DFT results

PBEsol ΔSCF on r²SCAN+rVV10 geometries run on α-cristobalite SiO2(101) surface with 4.9 single silanol groups per nm², C atom (in C4H12NO3Si; bonded to 3 H and N) of the adsorbed product of the step O-SiMe2(NMe2)* + O3 → O-SiMe2(NMeCH2-OOOH)* (earlier: SiMe2(NMe2)2 binds at O-H and loses NMe2 as HNMe2), adsorbate coverage of 0.61 per nm² (remark: not checked against measurements; the product may have lower forms) finished: core-level C 1s binding-energy shift (relative to C bonded to 3 H and N in gaseous SiMe2(NMe2)2) = 0.48 eV